Within r2SCAN meta-GGA, Zr3Cu2Zn9 [#71] is found to have a plasma frequency of 3.32 eV, a rms Fermi velocity of 4.04 ×10⁵ m/s, a resistivity times mean free path of 19.7 ×10⁻¹⁶ Ω m², a lowest plasma frequency of 2.62 eV, a highest plasma frequency of 3.91 eV and a resistivity times mean free path along best axis of 14.6 ×10⁻¹⁶ Ω m².